Calculated properties

When the gas-phase insertion pathway from RhH(CO)₄ + SiHCl to Rh(SiH₂Cl)(CO)₄ is calculated with ωB97X-D3(BJ), the Rh-H distance (broken bond, in the product) is 3.24 Å, the Rh-H Mayer bond order (broken bond, in the product) is 0.00, the Rh-Si distance (new bond in the product) is 2.37 Å, the Rh-Si Mayer bond order (new bond in the product) is 0.81, the Si-H distance (new bond in the product) is 1.48 Å and the Si-H Mayer bond order (new bond in the product) is 0.94. When the transition state of the gas-phase abstraction RhH(CO)4 + F → Rh(CO)4 + HF (doublet path) is calculated with ωB97X-D3(BJ), the Rh-H distance (breaking bond) is 1.58 Å, the Rh-H Mayer bond order (breaking bond) is 0.68, the F-H distance (forming bond) is 1.60 Å and the F-H Mayer bond order (forming bond) is 0.14.